formula & symmetry & system & functional & remark & result \\
\hline
CaPb2Br6 & C2/m & - & rVV10 & without LO-TO splitting & highest phonon wavenumber at q = 0 (without LO–TO splitting) 211 1/cm \\
VMo2NbSe8 & P-6m2 & neutral Mo vacancy, 36-atom cell & rVV10 & - & average displacement of first-nearest-neighbor atoms away from the defect site -0.010 angstrom; maximum host-atom displacement 0.139 angstrom \\
K2AsHF6 & P1 & neutral K vacancy (VK) (6-fold site), cell size N_atoms = 30 & DFT-r2SCAN & - & computed widest gap in the density of states around EF 3.607 eV; computed HOMO-LUMO energy gap ΔEHL 1.309 eV \\
Cs2CrF6 & - & slab model of the (110) surface, approx. thickness 13 Å, Br instead of the outermost F & DFT-r2SCAN & - & magnetization M 0.2 μ_B/atom \\
Ba2SrTeO6 & R-3 & - & DFT-HSE06 & - & computed widest gap in the density of states around EF 5.298 eV; computed HOMO-LUMO energy gap ΔEHL 5.298 eV \\
Ca2Ag5Zn5 & Pmmm & - & DFT-r2SCAN & - & density of states within about 0.4 eV of the Fermi energy 0.411 states/eV per atom \\
Hf4Ni3P8 & P-4m2 & - & DFT-PBEsol & - & bulk modulus B0 167 GPa \\
CrPdAu2 & P4/mmm & neutral Pd vacancy (VPd), cell size N_atoms = 32 & DFT-PBEsol & - & density of states within about 0.4 eV of the Fermi energy 0.676 states/eV per atom; near-EF spin polarization 77.27 %; net spin magnetisation per cell 33.17 Bohr magnetons; largest atomic spin magnetic moment 3.617 Bohr magnetons \\